First-principles data

cubic gold (Au) (Fm-3m), impurity-diffusion jump of one platinum atom into a neighboring gold vacancy, jump vector (0, 0.5, 0.5) in fractional coordinates, jump length 2.92 Å by RPBE (remark: not checked against measurements) => migration barrier 0.91 eV
trigonal Pt2Al3 (P-3m1), vacancy-mediated Al self-diffusion jump, 3.04 Å hop of Al from Wyckoff position 1a to Wyckoff position 2d, jump vector (0.33, 0.67, -0.35) in fractional coordinates by PBEsol (remark: not checked against measurements) => migration barrier 0.81 eV, energy barrier for the reverse jump 1.15 eV
orthorhombic nickel monosilicide (NiSi) (Pnma), vacancy-mediated Si self-diffusion jump, jump vector (-0.5, 0, 0.33) in fractional coordinates, jump length 3.16 Å by RPBE (remark: not checked against measurements) => migration barrier 1.41 eV
tetragonal pentatungsten trisilicide (W5Si3) (I4/mcm), vacancy-mediated W self-diffusion jump, migration between symmetry-equivalent W sites at Wyckoff position 16k, jump length 2.73 Å, vector (-0.2, 0.2, 0) in lattice coordinates by r2SCAN (remark: not checked against measurements) => migration barrier 3.10 eV
monoclinic Al8Mo3 (C2/m), vacancy-mediated Al self-diffusion jump, 2.71 Å hop between equivalent Al 4i sites (nearest neighbor Al at 2.68 Å), jump vector (0.26, 0, -0.08) in fractional coordinates, β = 101° by r2SCAN (remark: not checked against measurements) => migration barrier 0.56 eV
tetragonal dizirconium silicide (Zr2Si) (I4/mcm), vacancy-mediated Zr self-diffusion jump, jump vector (0.18, 0.18, -0.5) in fractional coordinates, jump length 3.17 Å by PBEsol (remark: not checked against measurements; not relaxed in its magnetic state) => migration barrier 1.66 eV
cubic molybdenum (Mo) (Im-3m), impurity-diffusion jump of one ruthenium atom into a neighboring molybdenum vacancy, jump vector (0.5, 0.5, 0.5) in fractional coordinates, jump length 2.73 Å by RPBE (remark: not checked against measurements) => migration barrier 0.95 eV
cubic tantalum (Ta) (Im-3m), vacancy-mediated Ta self-diffusion jump, jump vector (0.5, 0.5, 0.5) in fractional coordinates, jump length 2.86 Å by RPBE (remark: not checked against measurements) => migration barrier 0.72 eV
PtSi (Pnma), jump of one host Si atom into a neighboring Si vacancy, 3.61 Å jump with fractional vector 0, -1, 0 by RPBE (remark: not checked against measurements; the crystal distorts easily, so it may depend on the cell) => migration barrier 1.21 eV
tetragonal titanium trialuminide (Al3Ti) (I4/mmm), vacancy-mediated Ti self-diffusion jump, D0_22 structure, jump vector (0, -1, 0) in fractional coordinates, jump length 3.83 Å by r2SCAN (remark: not checked against measurements; another atom leaves its site on the way) => migration barrier 5.79 eV
cubic copper (Cu) (Fm-3m), impurity-diffusion jump of one platinum atom into a neighboring copper vacancy, jump vector (0, 0.5, 0.5) in fractional coordinates, jump length 2.53 Å by RPBE (remark: not checked against measurements) => migration barrier 1.03 eV
cubic tungsten (W) (Im-3m), impurity-diffusion jump of one rhodium atom into a neighboring tungsten vacancy, jump vector (0.5, 0.5, 0.5) in fractional coordinates, jump length 2.74 Å by RPBE (remark: not checked against measurements) => migration barrier 0.95 eV
hexagonal Al3Ir (P6_3/mmc), vacancy-mediated Al self-diffusion jump, diffusion step of 2.64 Å between crystallographically equivalent Al sites, Wyckoff position 4f, displacement 0, 0, 0.34 in lattice coordinates by RPBE (remark: not checked against measurements; the lattice has imaginary phonons in one or more functionals; sensitive to the k-points) => migration barrier 0.58 eV
orthorhombic yttrium monosilicide (YSi) (Cmcm), vacancy-mediated Si self-diffusion jump, jump vector (-1, 0, 0) in fractional coordinates, jump length 4.28 Å by RPBE (remark: not checked against measurements; not relaxed in its magnetic state) => migration barrier 3.92 eV
tetragonal pentamolybdenum trisilicide (Mo5Si3) (I4/mcm), vacancy-mediated Si self-diffusion jump, migration between equivalent 4a silicon sites 2.45 Å apart, displacement (0, 0, -0.5) in units of the lattice vectors by r2SCAN (remark: not checked against measurements) => migration barrier 0.98 eV
orthorhombic zirconium disilicide (ZrSi2) (Cmcm), vacancy-mediated Zr self-diffusion jump, jump vector (0, -0.21, -0.5) in fractional coordinates, jump length 3.64 Å by RPBE (remark: not checked against measurements; another atom leaves its site on the way) => migration barrier 5.01 eV
orthorhombic titanium disilicide (TiSi2) (Cmcm), vacancy-mediated Si self-diffusion jump, 3.15 Å hop, Δr = (0, -0.19, 0.5) in fractional coordinates, Si 4c site (NN Si, 2.38 Å) → Si 4c site (NN Si, 2.51 Å) by PBEsol (remark: not checked against measurements) => migration barrier 1.66 eV, energy barrier for the reverse jump 1.82 eV
PtAl (P213), jump of one host Pt atom into a neighboring Pt vacancy, 3.02 Å jump with fractional vector 0.19, -0.31, 0.5 by RPBE (remark: not checked against measurements) => migration barrier 2.08 eV
LiAl (Fd-3m), jump of one host Li atom into a neighboring Li vacancy, 2.75 Å jump with fractional vector -0.25, 0.25, 0.25 by PBEsol (remark: not checked against measurements) => migration barrier 0.12 eV
cubic niobium (Nb) (Im-3m), impurity-diffusion jump of one zinc atom into a neighboring niobium vacancy, jump vector (0.5, 0.5, 0.5) in fractional coordinates, jump length 2.86 Å by r2SCAN (remark: not checked against measurements) => migration barrier 0.79 eV
orthorhombic Ni5Al3 (Cmmm), vacancy-mediated Ni self-diffusion jump, 2.47 Å hop from Ni 2a to Ni 4e, jump vector (0.25, 0.25, 0) in fractional coordinates, a < b by RPBE (remark: not checked against measurements) => migration barrier 1.08 eV, energy barrier for the reverse jump 0.87 eV
tetragonal Re2Al (I4/mmm), vacancy-mediated Re self-diffusion jump, jump vector (0, 0, 0.34) in fractional coordinates, jump length 3.24 Å by r2SCAN (remark: not checked against measurements) => migration barrier 6.08 eV
hexagonal ruthenium (Ru) (P6_3/mmc), impurity-diffusion jump of one cobalt atom into a neighboring ruthenium vacancy, jump vector (0.33, 0.67, 0.5) in fractional coordinates, jump length 2.64 Å by PBEsol (remark: not checked against measurements) => migration barrier 1.83 eV
Al (Fm-3m), jump of one solute Cu atom into a neighboring Al vacancy, 2.83 Å jump with fractional vector 0, 0.5, 0.5 by PBEsol (remark: not checked against measurements) => migration barrier 0.55 eV
orthorhombic zirconium monosilicide (ZrSi) (Cmcm), vacancy-mediated Si self-diffusion jump, jump vector (-1, 0, 0) in fractional coordinates, jump length 3.77 Å by RPBE (remark: not checked against measurements) => migration barrier 3.54 eV
Ti5Si3 (P63/mcm), jump of one host Ti atom into a neighboring Ti vacancy, 3.16 Å jump with fractional vector 0, 0.25, 0.5, from the 6g Ti site to an equivalent one by PBEsol (remark: not checked against measurements; not relaxed in its magnetic state) => migration barrier 2.06 eV
orthorhombic Ru2Si (Pnma), vacancy-mediated Ru self-diffusion jump, 2.73 Å hop, Δr = (0.15, 0, -0.35) in fractional coordinates, Ru 4c site (NN Si, 2.45 Å) → Ru 4c site (NN Si, 2.44 Å) by r2SCAN (remark: not checked against measurements) => migration barrier 2.17 eV, energy barrier for the reverse jump 1.98 eV
IrSi (Pnma), jump of one host Si atom into a neighboring Si vacancy, 3.27 Å jump with fractional vector 0, -1, 0 by PBEsol (remark: not checked against measurements; the crystal distorts easily, so it may depend on the cell; may depend on the cell's size; the jump passes through an intermediate minimum) => migration barrier 1.38 eV
cubic silver (Ag) (Fm-3m), impurity-diffusion jump of one zinc atom into a neighboring silver vacancy, jump vector (0, 0.5, 0.5) in fractional coordinates, jump length 2.9 Å by RPBE (remark: not checked against measurements) => migration barrier 0.31 eV
Pt2Si (I4/mmm), jump of one host Pt atom into a neighboring Pt vacancy, 2.98 Å jump with fractional vector 0, 0, -0.5 by RPBE (remark: not checked against measurements; the jump passes through an intermediate minimum) => migration barrier 1.55 eV
orthorhombic calcium monosilicide (CaSi) (Cmcm), vacancy-mediated Si self-diffusion jump, jump vector (0, 0, -1) in fractional coordinates, jump length 3.9 Å by RPBE (remark: not checked against measurements) => migration barrier 1.99 eV
cubic IrAl (Pm-3m), vacancy-mediated Ir self-diffusion jump, jump vector (1, 0, 0) in fractional coordinates, jump length 2.99 Å by PBEsol (remark: not checked against measurements) => migration barrier 4.89 eV